DFT results

formula; symmetry; case; functional; remark; result
rutile GeO2; P42/mnm; Hf on Ge's site; DD-RSH-CAM; "spin-orbit coupling matters here, and is left out; less sure for a partly filled d or f shell; the host's gap may be too wide"; "(2+/0) transition level above the valence band 0.35 eV; (2+/0) transition level below the conduction band 4.88 eV"
gaseous GeH3(CF3); -; name: (trifluoromethyl)germane; PBE0-D3(BJ)//ωB97X-D3(BJ); "not checked against measurements; the ion is at best metastable"; "adiabatic electron affinity -0.29 eV; E(neutral) − E(anion) at the anion's equilibrium geometry 1.58 eV"
amorphous In-Ga-Zn-O (In:Ga:Zn = 2:1:3); -; "In atom (bonded to 6 O; 3.96 Å from the defect) at interstitial H (charge -1; as H on metal; nearest metals Zn at 1.6 Å, Zn at 1.7 Å, In at 2.9 Å, In at 3.1 Å and Zn at 3.3 Å)"; HSE06 on r²SCAN geometries; "such values missed their lab check, which had only other elements; a learned potential made the glass; usually not the lowest form at this charge"; C_Q(¹¹⁵In) 298 MHz
wurtzite GaN; P63mc; interstitial Ni, charge +2, 2 unpaired electrons, no free-carrier scattering, 1e20 defects/cm³, 300 K, relaxation-time approximation; HSE06 (partly with r²SCAN force constants) + T-matrix and Boltzmann transport; "the same calculation in r2SCAN missed its lab check on dopants that give free carriers; the defect's scattering is probably a little low; leaves out scattering by the defect's spin or reorientation"; "vibrational frequency below which modes carry 50% of the phonon heat flux 2.0 THz; mean free path below which phonons carry 50% of the heat 1100 nm"
gas-phase reaction Nb(NtBu)(NMe2)3 → Nb(NtBu)H(NMe2)2 + MeN=CH2; -; -; transition-state theory on ωB97M(2)//PBE0-D3(BJ); "not checked against measurements; the saddle lies below the separated products"; "log10 k_uni (s⁻¹) in the high-pressure limit at 200 °C -6.4; log10 k_uni (s⁻¹) in the high-pressure limit at 300 °C -2.9; log10 k_uni (s⁻¹) in the high-pressure limit at 400 °C -0.5"
a free-standing (201) film of 8 cation layers cut from antipolar orthorhombic (Pbca) ZrO2; -; indexed on a 10.1 × 5.3 × 5.1 Å cell, bare; r²SCAN on r²SCAN+rVV10 geometries; not checked against measurements; "E_surf (mean of both faces) 1.53 J m-2; energy with respect to the bulk monoclinic (P21/c) phase 489.1 meV per cation; polymorph energy of the bulk from which the slab was cut, measured from the monoclinic (P21/c) bulk 39.8 meV per cation; absolute vacuum-level difference between the two surfaces 0.00 eV"
non-crystalline InGaZnO4 formed by cooling at 3 kelvin per picosecond; -; In atom (bonded to 6 O at 2.12 to 2.24 Å), melt-quench model no. 4, without defects; LAK on r²SCAN geometries; "such values missed their lab check, which had only other elements; a learned potential made the glass"; C_Q(¹¹⁵In) 101 MHz
Si(001)-(2×1):Br surface, apart from the reacting sites; -; reaction SiH3CH3(g) → SiH2CH3* + H* (dissociative adsorption) at the two atoms of one dimer (bare Si and bare Si), lateral cell area of 2.36 nm²; transition-state theory on rev-vdW-DF2//r²SCAN+rVV10; r2SCAN+rVV10 missed its lab check on barriers; "log₁₀ of the first-order rate constant for reaction from the adsorbed state, in s⁻¹, at 800 °C 11.2; log₁₀ of the first-order rate constant for reaction from the adsorbed state, in s⁻¹, at 1000 °C 11.4"
amorphous SiO2 with 4.1 OH per nm²; -; "etch step (*O)2SiF2 + HF(g) + HF(g) → (*O)SiF3 + *OH + HF(g) (HF breaking the Si-O back bond, with a second HF as the proton's relay; once the site has reacted with 1 HF), at a site where one Si atom starts bonded to F at 1.57, F at 1.57, O at 1.61, O at 1.61 Å, 1.45 nm² cell"; transition-state theory on rev-vdW-DF2//r²SCAN+rVV10; "r2SCAN+rVV10 missed its lab check on barriers; one patch of a glass that a learned potential made; one site of one small amorphous model; the surface is metastable, as it has a lower form"; "log10 of the first-order rate constant in s⁻¹ for reaction of the adsorbed reactant at 25 °C -9.0; log10 of the first-order rate constant in s⁻¹ for reaction of the adsorbed reactant at 250 °C -0.2; log10 of the first-order rate constant in s⁻¹ for reaction of the adsorbed reactant at 600 °C 4.5"
isolated Ga⁰–Sr⁰ atom pair; -; lowest-energy electronic solution found; scalar-relativistic r²SCAN; -; "E_HOMO at R = 0.25 Å -4.34 eV; E_HOMO at R = 0.3 Å -3.33 eV; E_HOMO at R = 0.35 Å -4.32 eV; E_HOMO at R = 0.4 Å -2.17 eV; E_HOMO at R = 0.45 Å -2.37 eV; E_HOMO at R = 0.5 Å -3.39 eV"
Cu2O(100) with a bridging OH density of 5.6 nm⁻², as a model of the native oxide on Cu; -; reaction OH* + AcOH → OAc* + H2O (AcOH = acetic acid), slab cell with a surface area of 1.43 nm²; r²SCAN+rVV10; -; length of the Cu-O bond created by the reaction, measured in the product 1.96 Å
aqueous-phase [VOF3(HF)(H2O)]; -; distorted octahedral structure, 2S + 1 = 1; ωB97M-V/SMD//B3LYP-D4 with no outer waters; -; "highest occupied molecular orbital (HOMO) energy -12.785 eV; orbital energy of the possibly diffuse LUMO -1.556 eV; continuum solvation energy -75.3 kJ mol⁻¹; μ 7.90 D"